Task: estimate the HSE06 result for silver at the copper position (site 2 of 3) in ScCu2InO4 (space group C2/m) (1 of 8 replaced) (remark: doubtful: it includes the strain energy of another functional's geometry).
Answer: ΔE_sub 0.85 eV

Task: estimate the r²SCAN+D3(BJ) result for germanium at the phosphorus position (site 1 of 3) in AlB4P3As2 (space group R3m) (1 of 12 replaced).
Answer: ΔE_sub 1.51 eV

Task: estimate the PBEsol result for scandium at the titanium position in NiAs-type titanium(II) selenide (space group P63/mmc) (1 of 18 replaced).
Answer: ΔE_sub -0.69 eV

Q: What does PET-OMat-S (machine-learned potential) give for Hg substituting for Zn in Mg3Pt4Zn (space group C2/m) (1 in 4)?
A: The ΔE_sub is 1.27 eV.

Task: estimate the HSE06 result for lanthanum at the calcium position in CaRuZn (space group C2/m) (1 of 12 replaced).
Answer: ΔE_sub -0.28 eV

Q: What does TM give for tantalum at the vanadium position in L10 VIr (space group P4/mmm) (1 of 16 replaced) (remark: doubtful: it includes the strain energy of another functional's geometry)?
A: The ΔE_sub is -0.16 eV.

Task: estimate the PBEsol result for yttrium at the scandium position in Sc2Ir6B (space group Fm-3m) (1 of 8 replaced).
Answer: ΔE_sub 0.59 eV

Task: estimate the r²SCAN+rVV10 result for germanium at the gallium position in Ga4NPAs2 (space group I-42m) (1 of 16 replaced) (remark: doubtful).
Answer: ΔE_sub 1.42 eV

Task: estimate the PET-OMat-S (machine-learned potential) result for gold at the platinum position in PtTe5 (space group Cmmm) (1 of 6 replaced).
Answer: ΔE_sub 0.80 eV

Q: What does vdW-DF-cx give for Si substituting for Ge in Sc4Ir7Ge6 (space group Im-3m) (1 in 12) (remark: doubtful: it includes the strain energy of another functional's geometry)?
A: The ΔE_sub is -0.70 eV.

Q: What does r²SCAN-L give for lutetium at the titanium position in Cu3Au-type TiPt3 (1 of 8 replaced) (remark: doubtful: it includes the strain energy of another functional's geometry)?
A: The ΔE_sub is -1.17 eV.

Q: What does HSE06 give for antimony at the sulfur position in Fr2MgS2 (space group Ibam) (1 of 12 replaced)?
A: The ΔE_sub is 3.06 eV.

Task: estimate the r²SCAN+SOC result for indium at the cadmium position (site 2 of 5) in ordered Cd0.875Zn0.125S (space group Amm2) (1 of 14 replaced) (remark: doubtful: it includes the strain energy of another functional's geometry).
Answer: ΔE_sub 0.99 eV

Q: What does LDA give for manganese at the vanadium position in ordered VCl1.5Br1.5 (space group P-62m) (1 of 6 replaced) (remark: doubtful: it includes the strain energy of another functional's geometry)?
A: The ΔE_sub is 1.63 eV.

Task: estimate the WC result for sulfur at the fluorine position in LiF2H (space group R-3m) (1 of 16 replaced) (remark: doubtful: it includes the strain energy of another functional's geometry).
Answer: ΔE_sub 6.28 eV

Q: What does HSE06 give for lithium at the silver position (site 1 of 7) in Au3Ag7In2 (space group P3m1) (1 of 28 replaced) (remark: doubtful: it includes the strain energy of another functional's geometry)?
A: The ΔE_sub is -0.74 eV.

Task: estimate the r2SCAN result for cobalt at the ruthenium position in Ba2LaRuO6 (space group P-1) (1 of 4 replaced) (remark: not the ground state).
Answer: ΔE_sub 2.00 eV

Q: What does HSE06 give for copper at the platinum position in WPt4 (space group C2/m) (1 of 24 replaced) (remark: doubtful: it includes the strain energy of another functional's geometry)?
A: The ΔE_sub is 0.00 eV.

Q: What does PBEsol give for sulfur at the polonium position in FrLiZnPo2 (space group I-4m2) (1 of 10 replaced)?
A: The ΔE_sub is -0.92 eV.

Q: What does PBEsol give for hafnium at the tantalum position (site 2 of 3) in Ta2NbW3 (space group C2/m) (1 of 12 replaced)?
A: The ΔE_sub is 0.67 eV.

Q: What does r2SCAN give for cadmium at the sodium position in ordered Na0.5Li0.5BaH3 (space group P4/mmm) (1 of 4 replaced)?
A: The ΔE_sub is 1.67 eV.

Task: estimate the PBEsol result for iodine at the tellurium position in B1 neptunium monotelluride (1 of 16 replaced).
Answer: ΔE_sub 0.68 eV

Task: estimate the PET-MAD-S 1.6 (machine-learned potential) result for gallium at the aluminum position in ordered Hf0.5Ti1.5Al (space group P-3m1) (1 of 12 replaced).
Answer: ΔE_sub -0.24 eV

Q: What does r2SCAN give for Mn substituting for Cu in CuInHfSe4 (space group Imma) (1 in 4)?
A: The ΔE_sub is -0.70 eV.